First-principles data

DFT-PBEsol run on PtAl (P4/nmm) finished: resistivity–mean free path product in the basal plane = 9.372 10⁻¹⁶ Ω m², product of resistivity and electron mean free path along the c direction = 10.42 10⁻¹⁶ Ω m², total energy with respect to the P213 structure = 96.32 meV/atom
PET-OMat-S (machine-learned potential) run on tetragonal Ga2AlNAs2 (I-4m2, No. 119), at 5 GPa (remark: without LO-TO splitting) finished: highest optical phonon frequency at Γ = 473 cm^-1